Mn$_2$Fe$_2$PdCo (P2/m)
functional: PBEsol+SOC
density of states within about 0.2 eV of the Fermi energy: 1.126 states/eV per atom
maximum local spin moment: 3.199 μ_B
maximum on-site orbital magnetic moment (absolute value): 0.086 μ_B

BeZnSnSiP$_4$ (I$\bar{4}$)
functional: DFT (LDA)
average electron effective mass: 0.30 mₑ

L12 Ag$_3$Mg
functional: vdW-DF3-opt1
remark: without LO-TO splitting
highest optical phonon frequency at Γ: 219 1/cm

Au$_3$TaSeTe$_3$ (R3m)
functional: r2SCAN0
calculated electronic band gap: 2.41 eV

ordered Ga$_2$Te$_{2.5}$Se$_{0.5}$ (Cm)
functional: r2SCAN+D3(BJ)
ρ: 5.380 g/cm³
mean nearest-neighbour distance: 2.568 Å
a-axis lattice constant: 14.50 Å
b: 3.959 Å
cell length c: 10.77 Å
interaxial angle β in the conventional cell: 95.91 °

Mg2AgInS4 (Cm)
functional: DFT-PBEsol
average electron effective mass: 0.17 mₑ

MoO3 (P63), -1.2% biaxial strain in the (10-10) plane
functional: DFT-PBEsol
wavenumber of the lowest-lying optical phonon at the Brillouin zone centre (negative if imaginary): 155.9 1/cm
mean high-frequency relative permittivity: 6.746
polarization-averaged long-wavelength refractive index: 2.597
measured: unstrained MoO3 (Pnma): electronic permittivity 5.7, refractive index 2.3

ScTiO (P4/nmm)
functional: r2SCAN+rVV10
heat of formation: -2.17 eV per atom